With r2SCAN, we obtain for Ca3Si2O6(OH)2·2H2O (Cc) a ∂Eg/∂p of 71.0 meV/GPa, a calculated volume deformation potential of the band gap aV of -5.29 eV, a calculated direct-gap volume deformation potential aV of -5.46 eV and a hydrostatic bulk modulus of 74.4 GPa.
Calculations on AgC12N2H8Cl (C2) with r²SCAN+rVV10 yield a number of electrons in occupied 1s states per H atom of 0.6, an occupied H 1s band center relative to the valence band maximum of -6.77 eV, a number of electrons in occupied 3p states per Cl atom of 5.7 and an occupied Cl 3p band center relative to the valence band maximum of -2.68 eV.